Simulation summary

Crystal & Case & Functional & Remark & ¹⁷O quadrupole coupling constant (C_Q) [MHz] \\
\hline
low-density non-crystalline InGaZnO$_4$ (mass density 5.53 g/cm³) & O atom (bonded to 1 In and 2 Ga; 3.17 Å from the defect) at interstitial H (charge +1; as a hydroxyl; nearest metals Zn at 2.5 Å, Zn at 2.5 Å, In at 2.8 Å, Zn at 3.4 Å and In at 3.5 Å) & LAK on r2SCAN geometries & such values missed their lab check; a learned potential made the glass & 3.01 \\